Computed values

Crystal & Functional & Remark & Result \\
\hline
asymmetric 46.8° grain boundary (1 -12 8)/(14 -3 2) (Σ19) in CsCl-type NiAl & r2SCAN & not checked against measurements & grain boundary energy 1.4 J/m² \\
Σ9 (221)[1-10] symmetric tilt grain boundary in bcc Fe & r2SCAN & this method missed its lab check; r2SCAN probably overstates its magnetism & grain boundary energy 1.382 J/m²; excess volume per area 0.21 Å \\
Σ9 (111)/(-1-15)[1-10] asymmetric tilt grain boundary in fluorite NiSi2 & RPBE & not checked against measurements; a lower structure may exist & grain boundary energy 0.696 J/m² \\
(30$\bar{3}$1) symmetric tilt boundary about the [1$\bar{2}$10] axis in hexagonal close-packed Os & RPBE & the same calculation in r2SCAN missed its lab check & grain boundary energy 1.988 J/m² \\
asymmetric 52.2° grain boundary (5 -11 3)/(-5 -9 7) (Σ31) in L12 Al3Sc & r2SCAN & not checked against measurements & grain boundary energy 1.06 J/m² \\
the Σ19 (331)[1-10] symmetric tilt grain boundary in rock-salt MgO & HSE06 & not checked against measurements & grain boundary energy 2.236 J/m² \\
the Σ9 (552)/(-1-12)[1-10] asymmetric tilt grain boundary in fcc Cu & r2SCAN & this method missed its lab check; may depend on the cell's size & grain boundary energy 0.834 J/m²; excess volume per area 0.17 Å \\
asymmetric 14.6° tilt grain boundary about [0001], (5 -9 4 0)/(1 -3 2 0) in hcp Ru & RPBE & not checked against measurements & grain boundary energy 1.59 J/m² \\
the Σ21 (4-21)[11-2] symmetric tilt grain boundary in bcc Nb & r2SCAN & this method missed its lab check & grain boundary energy 1.206 J/m²; excess volume per area 0.17 Å \\
Σ97 (978)[11-2] symmetric tilt grain boundary in bcc Mo & RPBE & the same calculation in r2SCAN missed its lab check & grain boundary energy 1.899 J/m² \\
the Σ19 (532)[-111] symmetric tilt grain boundary in fcc Au & r2SCAN & this method missed its lab check & grain boundary energy 0.370 J/m²; excess volume per area 0.30 Å \\
the Σ7 (321)[-111] symmetric tilt grain boundary in rock-salt TiN & PBEsol & not checked against measurements & grain boundary energy 2.554 J/m² \\
the Σ11 (110) twist grain boundary in bcc W & RPBE & the same calculation in r2SCAN missed its lab check & grain boundary energy 1.272 J/m² \\
Σ33 (225)[1-10] symmetric tilt grain boundary in CsCl-type RuAl & r2SCAN & not checked against measurements; a lower structure may exist & grain boundary energy 1.4 J/m²; excess volume per area 0.43 Å \\
the Σ5 (310)[001] symmetric tilt grain boundary in diamond-cubic Si & r2SCAN & not checked against measurements & grain boundary energy 0.402 J/m²; excess volume per area 0.14 Å \\
the (33-62) twin boundary in WC-type MoP & PBEsol & not checked against measurements & grain boundary energy 1.839 J/m² \\
the Σ25 (534)[11-2] symmetric tilt grain boundary in CsCl-type IrAl & RPBE & not checked against measurements & grain boundary energy 1.370 J/m² \\
(20$\bar{2}$1) symmetric tilt boundary about the [1$\bar{2}$10] axis in hexagonal close-packed Hf & PBEsol & the same calculation in r2SCAN missed its lab check & grain boundary energy 0.542 J/m² \\
asymmetric 61.9° grain boundary (1 -5 5)/(-7 -1 1) (Σ17) in fluorite AuAl2 & r2SCAN & not checked against measurements & grain boundary energy 0.88 J/m² \\
(11$\bar{2}$2) symmetric tilt boundary about the [1$\bar{1}$00] axis in hexagonal close-packed Re & PBEsol & the same calculation in r2SCAN missed its lab check & grain boundary energy 0.634 J/m² \\
Σ29 (423)[11-2] symmetric tilt grain boundary in bcc Ta & PBEsol & the same calculation in r2SCAN missed its lab check & grain boundary energy 1.372 J/m² \\
Σ35 (513)[11-2] symmetric tilt grain boundary in fcc Ag & r2SCAN & this method missed its lab check & grain boundary energy 0.457 J/m²; excess volume per area 0.29 Å \\
[11$\bar{2}$]-axis Σ29(423) STGB in fcc-Ir & RPBE & the same calculation in r2SCAN missed its lab check & grain boundary energy 1.445 J/m² \\
Σ13 (31-40) twin boundary in WC-type WC & PBEsol & not checked against measurements & grain boundary energy 3.310 J/m² \\
Σ61 (650)[001] symmetric tilt grain boundary in fcc Rh & RPBE & the same calculation in r2SCAN missed its lab check; a lower structure may exist; may depend on the cell's size & grain boundary energy 0.978 J/m² \\
Σ35 (513)[11-2] symmetric tilt grain boundary in rock-salt TaC & RPBE & not checked against measurements & grain boundary energy 2.138 J/m² \\
fcc Al Σ99 [1$\bar{1}$0](771) symmetric tilt grain boundary & PBEsol & the same calculation in r2SCAN missed its lab check & grain boundary energy 0.386 J/m² \\
the (30-31)[1-210] symmetric tilt grain boundary in AlB2-type TiB2 & RPBE & not checked against measurements & grain boundary energy 2.687 J/m² \\
MoSi$_2$ (C11b), (323) twin boundary & RPBE & not checked against measurements & grain boundary energy 1.460 J/m² \\
($\bar{1}$22) twin grain boundary in monoclinic HfO$_2$ & HSE06 & not checked against measurements & grain boundary energy 1.054 J/m² \\
(11$\bar{2}$7) symmetric tilt grain boundary about the [1$\bar{1}$00] axis in hcp Zr & r2SCAN & this method missed its lab check; may depend on the cell's size & grain boundary energy 0.7 J/m²; excess volume per area 0.05 Å \\
Σ5 (310) twin boundary in B20 CoSi & RPBE & not checked against measurements & grain boundary energy 1.038 J/m² \\